Q: What does r2SCAN give for an O atom (bonded to 1 In, 1 Ga and 1 Zn; 3.46 Å from the defect) at interstitial H (charge -1; as a hydroxyl; nearest metals Zn at 2.4 Å, Ga at 2.6 Å, In at 2.6 Å, In at 2.9 Å and Zn at 3.2 Å) in am-InGaZnO4 (remark: not checked against measurements; a learned potential made the glass; it may ionize in a larger cell; metals trap two of the electrons, and in HSE06 such forms are almost never as stable as charge +1; includes a lasting rearrangement of the glass; without the cell's charged background, about 0.2 eV higher per unit of positive charge; with the core hole its sign may differ)?
A: The O 1s BE shift (initial state only) vs. mean O BE of the defect-free film is -0.09 eV and the change in the atom's initial-state O 1s binding energy on introducing the defect is -0.25 eV.